With r2SCAN+rVV10, we obtain for tricarbonyl(trimethylenemethane)ruthenium adsorbed on non-crystalline TiO2 with 4.1 surface OH groups per square nanometer (1.46 nm² supercell) (remark: one patch of a glass that a learned potential made) a supercell dipole moment change due to adsorption, positive when the positive end points to the vacuum of -0.06 e Å, a shift in the adsorption energy due to zero-point vibrations of 0.02 eV and an entropy change upon adsorption within the harmonic approximation, T = 250 °C, p = 1 bar of -177 J/(mol K).
Calculations on the vacancy–hydrogen complex (V_Si–H_i) in zinc-blende SiGe (an ordered alloy, charge -1, C3v symmetry, atom: the defect's H, with 1 Ge as neighbours) with r2SCAN meta-GGA (remark: the ground state's spin is unsure; another spin is lower in r2SCAN) yield an Einstein wavenumber ν̃_E in the stiffest direction with the remaining atoms held fixed of 2028 cm⁻¹, a middle principal Einstein frequency of the atom with the rest of the lattice held fixed of 527 cm⁻¹ and a lowest vibrational wavenumber from the single-atom partial Hessian (all other atoms frozen) of 510 cm⁻¹.
Calculations on the reaction Ru(tmm)(CO)3 → Ru(tmm)(CO)2* + CO (Ru(tmm)(CO)3 = tricarbonyl(trimethylenemethane)ruthenium) at a full inhibitor layer of 3-hexyne (bound by hexyne + H* → C6H11*; 3.0 per nm²), less one molecule per cell, on hydroxylated m-ZrO2(-111) with 4.5 bridging OH/nm² (1.33 nm² supercell) with optB88-vdW//r2SCAN+rVV10 (remark: not checked against measurements; the reference layer relaxed to a lower form) yield a ΔE, separated reactants → adsorbed products of 0.97 eV.
Calculations on an O atom (in C4H13N2OZr; bonded to H and Zr; accepting an H bond from O) of the adsorbed product of the step O-Zr(NMe2)3* + H2O → O-Zr(NMe2)2(OH)* + HNMe2 (earlier: Zr(NMe2)4 binds at O-H and loses NMe2 as HNMe2) on (101) surface of α-cristobalite SiO2 with a single-silanol density of 4.9 nm⁻² (surface coverage 0.61 nm⁻²) with PBEsol ΔSCF on r2SCAN+rVV10 geometries (remark: its lab check passed, but had no case like this; the product may have lower forms) yield an O 1s core-level binding energy (CLBE, from the surface's pre-adsorption vacuum level, aligned to one measured peak) of 537.42 eV and an E_B(O 1s) − E_B(substrate O 1s) of -0.53 eV.